First-principles data

| crystal | case | theory | remark | result |
|---|---|---|---|---|
| densified SiO$_2$ glass | one CO2 molecule | r2SCAN+rVV10 | not checked against measurements; the glass is a bond-switching model; in some cells a lower path may be missing | permeation energy barrier ΔE$_{perm}$ (top of the easiest pathway through the glass, with the free gas as zero), median value for 5 cells 2.02 eV; permeation barrier height ΔE‡ + ΔZPE (highest point of the easiest path through the glass minus the free gas, median of 5 cells) 2.07 eV; migration barrier from the lowest-energy site to the highest saddle point on the most favorable path through the glass, median across 5 simulation cells 2.13 eV; activation energy for diffusion with ZPE correction (peak of the most favourable route through the glass, measured from the lowest-energy site, median across 5 cells) 2.15 eV |
| amorphous Si$_{36}$N$_{22}$C$_{28}$H$_{54}$ (SiCN:H, [H] = 39 at.%) | one CH4 molecule, at the limiting aperture of a single model cell, centered 2.11 Å from the closest atom of the undeformed glass, with a nearest contact of 1.95 Å from diffusant H to network H | r2SCAN+rVV10 | not checked against measurements; the glass is a bond-switching model | permeation barrier (highest point on the lowest-barrier path through the glass, relative to the free gas) 0.21 eV; migration barrier from the lowest-energy site to the highest saddle point on the most favorable path through the glass 0.53 eV; change in the permeation barrier due to zero-point motion 0.06 eV |
| Ta$_2$O$_5$ glass | one Ar atom, at the bottleneck in one periodic cell, closest contact 2.64 Å between Ar of the gas and O of the glass, opening centred 1.24 Å from the nearest atom of the undisturbed structure | r2SCAN on r2SCAN+rVV10 geometries | not checked against measurements; a learned potential made the glass; bonds of the glass change; one of the path's saddles is unconfirmed, so the barrier may be too low | permeation barrier (highest point on the lowest-barrier path through the glass, relative to the free gas) 4.14 eV; migration barrier from the lowest-energy site to the highest saddle point on the most favorable path through the glass 3.16 eV |
| porous organosilicate glass (SiCOH) with two methyl groups to three Si (modelled as Si27C18O45H54) | one N2 molecule, at one cell's bottleneck, centred 2.56 Å from the nearest atom of the undisturbed glass, closest contact N to H 2.81 Å | rev-vdW-DF2 on r2SCAN+rVV10 geometries | not checked against measurements; the glass is a bond-switching model; a lower path may be missing; the top is approximate, as no saddle converged | permeation barrier (highest point on the lowest-barrier path through the glass, relative to the free gas) -0.11 eV; migration barrier from the lowest-energy site to the highest saddle point on the most favorable path through the glass 0.13 eV |
| amorphous organosilicate dielectric (SiCOH) averaging 0.33 methyl groups per silicon atom (simulated as Si$_{30}$C$_{10}$O$_{55}$H$_{30}$) | one CO2 molecule, one supercell's bottleneck, ring window of 11 Si + 11 O atoms, centered 1.64 Å from the nearest atom of the guest-free host, minimum contact distance d(O–H) = 2.38 Å | PBE0-D3(BJ) on r2SCAN+rVV10 geometries | not checked against measurements; the glass is a bond-switching model | permeation barrier (highest point on the lowest-barrier path through the glass, relative to the free gas) 0.34 eV; migration barrier from the lowest-energy site to the highest saddle point on the most favorable path through the glass 0.71 eV |
| a-SiC:H with 42 at.% H (modeled as Si$_{40}$C$_{44}$H$_{60}$) | one CO molecule, one supercell's bottleneck, ring window of 12 Si + 12 C atoms, centered 1.31 Å from the nearest atom of the guest-free host, minimum contact distance d(C–H) = 2.06 Å | r2SCAN on r2SCAN+rVV10 geometries | not checked against measurements; the glass is a bond-switching model; for the intact gas, which may also react with the glass | permeation barrier (highest point on the lowest-barrier path through the glass, relative to the free gas) 2.17 eV; migration barrier from the lowest-energy site to the highest saddle point on the most favorable path through the glass 1.62 eV |
| carbon-doped oxide (SiCOH) with one CH3 per Si (amorphous Si$_{22}$C$_{22}$O$_{33}$H$_{66}$ model) | one Ne atom | r2SCAN on r2SCAN+rVV10 geometries | not checked against measurements; the glass is a bond-switching model; in some cells the gas only turns or shifts at the saddle, or what the saddle joins is unconfirmed, or the barrier is only a lower bound for its path, or one of the path's saddles is unconfirmed, so the barrier may be too low | permeation energy barrier ΔE$_{perm}$ (top of the easiest pathway through the glass, with the free gas as zero), median value for 5 cells 0.21 eV; migration barrier from the lowest-energy site to the highest saddle point on the most favorable path through the glass, median across 5 simulation cells 0.26 eV |
| Si$_4$O$_5$N$_2$ glass | one Xe atom | PBE0-D3(BJ) on r2SCAN+rVV10 geometries | not checked against measurements; a learned potential made the glass | permeation energy barrier ΔE$_{perm}$ (top of the easiest pathway through the glass, with the free gas as zero), median value for 5 cells 4.44 eV; migration barrier from the lowest-energy site to the highest saddle point on the most favorable path through the glass, median across 5 simulation cells 4.47 eV |
| amorphous carbon hydrogenated to 36 at.% H (model composition C$_{96}$H$_{54}$) | one CO2 molecule, at the bottleneck of a single glass model, 17-ring of C atoms, centered 1.46 Å from the nearest atom of the undeformed glass, closest gas–glass pair O–H at 1.98 Å | r2SCAN+rVV10 | not checked against measurements; the glass is a bond-switching model; for the intact gas, which may also react with the glass | permeation barrier (highest point on the lowest-barrier path through the glass, relative to the free gas) 1.83 eV; migration barrier from the lowest-energy site to the highest saddle point on the most favorable path through the glass 2.13 eV; change in the permeation barrier due to zero-point motion 0.05 eV |